Simulation summary

TiZrMnSe4 (Cm) / r2SCAN meta-GGA / ρλ product along the least favorable axis: 179 ×10⁻¹⁶ Ω m² / transport spin polarisation: -82 %
AlNbTiC (P63mc) / r2SCAN meta-GGA / ρλ product along the least favorable axis: 20.0 ×10⁻¹⁶ Ω m²
Sn3AuCa4 (Pmm2) / r2SCAN meta-GGA / ρλ product along the least favorable axis: 83.2 ×10⁻¹⁶ Ω m²
Ga2Rh4CaSi (R-3m) / r2SCAN meta-GGA / ρλ product along the least favorable axis: 30.0 ×10⁻¹⁶ Ω m²
V12IrGa3 (Pmmm) / r2SCAN meta-GGA / ρλ product along the least favorable axis: 19.1 ×10⁻¹⁶ Ω m²
SnGa8Ag6 (R-3) / r2SCAN meta-GGA / ρλ product along the least favorable axis: 21.3 ×10⁻¹⁶ Ω m²
SnRh2S3 (P-3m1) / r2SCAN meta-GGA / ρλ product along the least favorable axis: 77.7 ×10⁻¹⁶ Ω m²
ZnPt3Zr2 (P4mm) / r2SCAN meta-GGA / ρλ product along the least favorable axis: 24.9 ×10⁻¹⁶ Ω m²
Sn2InAu2 (P21/m) / r2SCAN meta-GGA / ρλ product along the least favorable axis: 17.1 ×10⁻¹⁶ Ω m²
PtBa2Ge (Amm2) / r2SCAN meta-GGA / ρλ product along the least favorable axis: 136 ×10⁻¹⁶ Ω m²
Pd2MgCa2 (Immm) / r2SCAN meta-GGA / ρλ product along the least favorable axis: 17.8 ×10⁻¹⁶ Ω m²
InAu3Sr2Ge4 (P-4m2) / r2SCAN meta-GGA / ρλ product along the least favorable axis: 38.6 ×10⁻¹⁶ Ω m²
Ga5Zn3Sr2 (P-4m2) / r2SCAN meta-GGA / ρλ product along the least favorable axis: 28.2 ×10⁻¹⁶ Ω m²
CaHgSn (P63mc) / r2SCAN meta-GGA / ρλ product along the least favorable axis: 176 ×10⁻¹⁶ Ω m²
GaY5Se4 (I4/m) / r2SCAN meta-GGA / ρλ product along the least favorable axis: 25.5 ×10⁻¹⁶ Ω m²
MoV2Zr (Immm) / r2SCAN meta-GGA / ρλ product along the least favorable axis: 16.4 ×10⁻¹⁶ Ω m²
Ba6IrPdAg2 (R3) / r2SCAN meta-GGA / ρλ product along the least favorable axis: 40.5 ×10⁻¹⁶ Ω m²
Mg3ScLa4 (P4/mmm) / r2SCAN meta-GGA / ρλ product along the least favorable axis: 45.6 ×10⁻¹⁶ Ω m²
GaAuV4N2 (P-6m2) / r2SCAN meta-GGA / ρλ product along the least favorable axis: 37.3 ×10⁻¹⁶ Ω m² / transport spin polarisation: 0.0 %
Pd5HgSe (P4/mmm) / r2SCAN meta-GGA / ρλ product along the least favorable axis: 26.9 ×10⁻¹⁶ Ω m²
BiMg15 (P-6m2) / r2SCAN meta-GGA / ρλ product along the least favorable axis: 17.3 ×10⁻¹⁶ Ω m²
Th2Fe17 (R-3m) / r2SCAN meta-GGA / ρλ product along the least favorable axis: 23.1 ×10⁻¹⁶ Ω m² / transport spin polarisation: 69 %
Mn2CrS6 (C2/m) / r²SCAN+rVV10 / ρλ product along the least favorable axis: 99.9 ×10⁻¹⁶ Ω m² / transport spin polarisation: 65 %
ZnCu3Sr2As4 (P-4m2) / r2SCAN meta-GGA / ρλ product along the least favorable axis: 313 ×10⁻¹⁶ Ω m²